DFT results

* Sc₃ZnGa₂ (space group P4/mmm): HSE06 bulk modulus B_0 82 GPa
* Li5AgSb2O8 (space group P-4): r2SCAN bulk modulus B_0 60 GPa
* Mg2HgZnS4 (space group P-4m2): PBEsol bulk modulus B_0 63 GPa
* NaICl₂ (space group P6₃/mmc): MACE-MPA-0 (machine-learned potential) bulk modulus B_0 12 GPa